At the PBE+D3(BJ) level, monoclinic rhenium tungsten molybdenum telluride Re2WMoTe8 (space group Pm) (at a pressure of 3 GPa) shows a mean atomic volume of 23.1 Å3/atom.